Simulation summary

When one Si atom on free-standing graphene with a divacancy is calculated with RPBE-D3(0) on r²SCAN+rVV10 geometries (remark: barely checked against measurements; bonds of the sheet break open), the deepest-site energy referenced to an adatom on the defect-free sheet is -6.48 eV.